First-principles data

Within r2SCAN+D3(BJ)-ATM, Mg2CdTeSe2 [P2_1] is found to have an electron effective mass m* of 0.19 m_0.

ZnAl2ZrN4 [Pm] was studied in MS1, where its electron effective mass m* equals 0.35 m_0.

RbAg2YCl6 [R-3] was studied in TM, where its electron effective mass m* equals 0.47 m_0.

Within DFT (LDA), Ca4BiTeSBr [I-4m2] (remark: doubtful) is found to have an electron effective mass m* of 0.39 m_0.

Ti2Ir2BiSb [P-4m2] was studied in optB88-vdW (remark: doubtful), where its electron effective mass m* equals 0.69 m_0.

ScSbO4 [Cmmm] was studied in vdW-DF-cx, where its electron effective mass m* equals 0.33 m_0.

Within r2SCAN+D3(BJ), Hf2ZrTiS8 [Pm] (remark: doubtful) is found to have an electron effective mass m* of 0.66 m_0.

OsRuFe2P8 [C2/m] was studied in DFT (LDA) (remark: doubtful: the gap is so narrow that the bands may be inverted), where its electron effective mass m* equals 1.13 m_0.

RbCsY2Se4 [P-6m2] was studied in TM, where its electron effective mass m* equals 0.51 m_0.

CsKNa2Se2 [P4mm] was studied in DFT-r2SCAN, where its electron effective mass m* equals 0.28 m_0.

HgGaAlTeS2Se [P1] was studied in r2SCAN+D3(BJ), where its electron effective mass m* equals 0.19 m_0.

BaY2O4 [Fd-3m] was studied in OFR2, where its electron effective mass m* equals 0.45 m_0.